First-principles data

| Crystal | Symmetry | Theory | Calculated onset energy in excess of the band gap Eg [eV] | Photon energy at which the direct absorption coefficient reaches 10 μm⁻¹ [eV] | α_dir(589 nm) [per μm] | η_max of an ideal 0.5 μm thick solar cell (direct transitions only) [%] |
|---|---|---|---|---|---|---|
| Ca3Ce2HfP6 | C2/m | r²SCAN shifted to the HSE06 gap | 0.70 | 1.55 | 60 | 13.4 |
| CoCuK2Cl6 | P-1, #2 | r²SCAN+U shifted to the HSE06 gap | 0.06 | 2.64 | 0.00 | 12.1 |
| Cu2SrO3 | Cmmm, #65 | r²SCAN shifted to the HSE06 gap | 0.56 | 3.52 | 0.00 | 1.0 |
| CrTeI | P3m1, #156 | r²SCAN+rVV10 shifted to the HSE06 gap | 0.78 | 1.87 | 19 | 12.5 |
| manganese bismuth selenide | C2/m, #12 | r²SCAN+rVV10 shifted to the HSE06 gap | 0.41 | 2.02 | 17 | 21.1 |
| Ag2TeS3 | Cc, #9 | r²SCAN shifted to the HSE06 gap | 0.12 | 2.65 | 0.00 | 14.7 |
| CuInNpSe3 | Cmcm | r²SCAN+rVV10 shifted to the HSE06 gap | 0.25 | 1.71 | 21 | 23.1 |
| Ba2YScTe5 | Cmc21 | r²SCAN+rVV10 shifted to the HSE06 gap | 0.58 | 2.54 | 0.42 | 14.3 |